With r2SCAN+rVV10, we obtain for the (311) surface plane of BaHgGeSe$_4$ (Ama2) a γ$_{surf}$ of 0.47 J/m2. Calculations on the (312) surface plane of CsAlSn$_4$Ge (I$\bar{4}$m2) with r2SCAN yield a γ$_{surf}$ of 0.47 J/m2. Calculations on the (102) surface plane of Ti$_2$Co$_4$BeSi (I4$_1$/amd) with r2SCAN yield a γ$_{surf}$ of 2.58 J/m2. With r2SCAN, we obtain for the (100) surface plane of RbBePO$_4$ (Pna2$_1$) (another termination) a γ$_{surf}$ of 0.77 J/m2. With r2SCAN+rVV10, we obtain for the (10$\bar{1}$0) surface plane of Mg(OH)Br (P$\bar{3}$m1) a γ$_{surf}$ of 0.16 J/m2. With r2SCAN, we obtain for the (201) surface plane of Zr$_3$Si$_2$ (P4/mbm) a γ$_{surf}$ of 1.96 J/m2. Calculations on the (10$\bar{1}$0) surface plane of InAlO$_3$ (P6$_3$/mmc) with r2SCAN+rVV10 yield a γ$_{surf}$ of 1.39 J/m2. Calculations on the (001) surface plane of cotunnite HfO$_2$ (Pnma) with r2SCAN yield a γ$_{surf}$ of 1.18 J/m2.